1. monoclinic zirconia, Mo_Zr, charge -1, spin 3/2, about C1 symmetry, nucleus: O with 2 Zr at 2.04 to 2.12 Å and 1 Mo at 2.12 Å, 2.12 Å from the atom with the most spin: HSE06 ¹⁷O principal hyperfine coupling constant (smallest in magnitude) 0.33 MHz, intermediate-magnitude principal value of the ¹⁷O hyperfine tensor 2.01 MHz, ¹⁷O principal hyperfine coupling constant (largest in magnitude) 4.86 MHz, core-polarization contribution to the ¹⁷O isotropic hyperfine coupling constant 0.77 MHz
2. A-type lanthanum oxide, (Y_La–H_i) defect complex, charge 0, spin 1/2, about Cs symmetry, nucleus: O with 4 La at 2.35 to 2.43 Å and 1 H at 2.48 Å, 2.48 Å from the atom with the most spin: HSE06 (remark: this charge is never the stable one) ¹⁷O principal hyperfine coupling constant (smallest in magnitude) -1.82 MHz, intermediate-magnitude principal value of the ¹⁷O hyperfine tensor -1.89 MHz, ¹⁷O principal hyperfine coupling constant (largest in magnitude) -29.3 MHz, core-polarization contribution to the ¹⁷O isotropic hyperfine coupling constant 7.81 MHz
3. rutile TiO2 (P42/mnm), Mo on Ti's site, charge +1, spin 1/2, about Cs symmetry, nucleus: O with 1 Mo at 1.79 Å and 2 Ti at 2.15 Å, 1.79 Å from the atom with the most spin: HSE06 (remark: its structure isn't quite that of the measured centre) ¹⁷O principal hyperfine coupling constant (smallest in magnitude) 0.74 MHz, intermediate-magnitude principal value of the ¹⁷O hyperfine tensor 4.94 MHz, ¹⁷O principal hyperfine coupling constant (largest in magnitude) 10.2 MHz, core-polarization contribution to the ¹⁷O isotropic hyperfine coupling constant -5.23 MHz
4. monoclinic hafnium oxide, vanadium replacing Hf, charge -2, spin 3/2, about C1 symmetry, nucleus: O with 3 Hf at 2.09 to 2.19 Å and 1 V at 2.20 Å, 2.2 Å from the atom with the most spin: HSE06 ¹⁷O principal hyperfine coupling constant (smallest in magnitude) 1.14 MHz, intermediate-magnitude principal value of the ¹⁷O hyperfine tensor 1.56 MHz, ¹⁷O principal hyperfine coupling constant (largest in magnitude) 2.25 MHz, core-polarization contribution to the ¹⁷O isotropic hyperfine coupling constant 0.17 MHz
5. magnesium oxide (MgO), Cr_Mg, charge +2, spin 1, about C2h symmetry, nucleus: O with 1 Cr at 1.98 Å and 5 Mg at 2.12 to 2.27 Å, 1.98 Å from the atom with the most spin, mean of 2 alike: HSE06 ¹⁷O principal hyperfine coupling constant (smallest in magnitude) -2.52 MHz, intermediate-magnitude principal value of the ¹⁷O hyperfine tensor -2.72 MHz, ¹⁷O principal hyperfine coupling constant (largest in magnitude) 5.75 MHz, core-polarization contribution to the ¹⁷O isotropic hyperfine coupling constant 1.34 MHz
6. β-Ga2O3 (C2/m), Li on Ga's site next to a vacancy of O, charge -1, spin 1/2, on the O site with 3 Ga at a mean 1.91 Å and the Ga site with 6 O at a mean 2.00 Å, about C1 symmetry, nucleus: O with 3 Ga at 1.83 to 1.95 Å, 3.26 Å from the atom with the most spin: HSE06 (remark: this charge is never the stable one) ¹⁷O principal hyperfine coupling constant (smallest in magnitude) -9.93 MHz, intermediate-magnitude principal value of the ¹⁷O hyperfine tensor -10.1 MHz, ¹⁷O principal hyperfine coupling constant (largest in magnitude) -16.8 MHz, core-polarization contribution to the ¹⁷O isotropic hyperfine coupling constant 1.54 MHz
7. α-Al2O3 (R-3c), Ir on Al's site, charge +1, spin 1/2, about C3 symmetry, nucleus: O with 3 Al at 1.85 to 2.01 Å and 1 Ir at 1.97 Å, 1.97 Å from the atom with the most spin, mean of 3 alike: HSE06 ¹⁷O principal hyperfine coupling constant (smallest in magnitude) 2.95 MHz, intermediate-magnitude principal value of the ¹⁷O hyperfine tensor 4.71 MHz, ¹⁷O principal hyperfine coupling constant (largest in magnitude) -24.6 MHz, core-polarization contribution to the ¹⁷O isotropic hyperfine coupling constant 6.36 MHz
8. cubic yttrium oxide, (Zr_Y–V_Y) defect complex, charge -1, spin 1/2, on the Y site with 6 O at a mean 2.28 Å and the Y site with 6 O at a mean 2.28 Å, about C1 symmetry, nucleus: O with 3 Y at 2.28 to 2.40 Å, with the most spin: HSE06 (remark: this charge is never the stable one) ¹⁷O principal hyperfine coupling constant (smallest in magnitude) 84.9 MHz, intermediate-magnitude principal value of the ¹⁷O hyperfine tensor 86.0 MHz, ¹⁷O principal hyperfine coupling constant (largest in magnitude) -293 MHz, core-polarization contribution to the ¹⁷O isotropic hyperfine coupling constant 107 MHz
9. alpha-quartz SiO2 (P3221), Hf on Si's site next to interstitial Li, charge 0, spin 1/2, about C2 symmetry, nucleus: O with 1 Si at 1.59 Å, 1 Li at 1.82 Å and 1 Hf at 2.04 Å, 2.04 Å from the atom with the most spin, mean of 2 alike: HSE06 (remark: this charge is never the stable one) ¹⁷O principal hyperfine coupling constant (smallest in magnitude) -18.4 MHz, intermediate-magnitude principal value of the ¹⁷O hyperfine tensor -19.6 MHz, ¹⁷O principal hyperfine coupling constant (largest in magnitude) -31.6 MHz, core-polarization contribution to the ¹⁷O isotropic hyperfine coupling constant 2.33 MHz
10. hafnon (hafnium silicate), Ti_Hf, charge +1, spin 1/2, about C1 symmetry, nucleus: O with 1 Si at 1.65 Å, 1 Ti at 2.08 Å and 1 Hf at 2.32 Å, 2.63 Å from the atom with the most spin: HSE06 ¹⁷O principal hyperfine coupling constant (smallest in magnitude) -4.50 MHz, intermediate-magnitude principal value of the ¹⁷O hyperfine tensor -4.73 MHz, ¹⁷O principal hyperfine coupling constant (largest in magnitude) -17.2 MHz, core-polarization contribution to the ¹⁷O isotropic hyperfine coupling constant 3.29 MHz
11. zircon-type ZrSiO4, (La_Zr–H_i) defect complex, charge +1, spin 1/2, about C1 symmetry, nucleus: O with 1 Si at 1.67 Å and 2 Zr at 2.24 to 2.29 Å, 2.4 Å from the atom with the most spin: HSE06 (remark: this charge is never the stable one) ¹⁷O principal hyperfine coupling constant (smallest in magnitude) 13.4 MHz, intermediate-magnitude principal value of the ¹⁷O hyperfine tensor 14.8 MHz, ¹⁷O principal hyperfine coupling constant (largest in magnitude) -171 MHz, core-polarization contribution to the ¹⁷O isotropic hyperfine coupling constant 52.2 MHz
12. alpha-quartz germanium dioxide, (Al_Ge–Hf_Ge) defect complex, charge 0, spin 1/2, about C1 symmetry, nucleus: O with 1 Ge at 1.74 Å and 1 Al at 1.75 Å, 2.46 Å from the atom with the most spin: HSE06 (remark: HSE06, which gave the structure, may spread the hole too far) ¹⁷O principal hyperfine coupling constant (smallest in magnitude) 11.6 MHz, intermediate-magnitude principal value of the ¹⁷O hyperfine tensor 11.7 MHz, ¹⁷O principal hyperfine coupling constant (largest in magnitude) -116 MHz, core-polarization contribution to the ¹⁷O isotropic hyperfine coupling constant 36.0 MHz